First-principles data

ScZrP₂ in R-3m, [0001] axis strained uniaxially by +2.4% by SG4 -> average volume per atom 18.0 A^3/atom
Pd₂Ni₂In₂BiSb in Pm by DFT (r2SCAN) -> average volume per atom 19.3 A^3/atom
LaCe₂Fe₃Ge₉ in Fmm2, +0.5% biaxial strain parallel to (001) by DFT (r2SCAN) -> average volume per atom 18.3 A^3/atom
CrPt₂In in P4/mmm by DFT (LDA) -> net spin moment 0.00 μB per atom